Computed values

| Crystal | Space group | Theory | Highest longitudinal-optic (LO) polar mode frequency [cm^-1] |
|---|---|---|---|
| GaPSe2S2 | P222, orthorhombic | r2SCAN and r2SCAN+rVV10 | 562 |
| Y3AlO6 | R-3 | r2SCAN meta-GGA | 678 |
| Ga4GeSb2Te | I-42m, tetragonal | r2SCAN and r2SCAN+rVV10 | 278 |
| Y2Hf2O5S2 | I4/mmm, tetragonal | r2SCAN meta-GGA | 957 |
| SmBS3 | Pna21, orthorhombic | r2SCAN meta-GGA | 897 |
| SrSc2F8 | C2/m, monoclinic | r2SCAN meta-GGA | 574 |
| Ga2AlTe3 | C2/m, monoclinic | r2SCAN and r2SCAN+rVV10 | 382 |
| Sr2PN3 | Cmce, orthorhombic | r2SCAN meta-GGA | 1015 |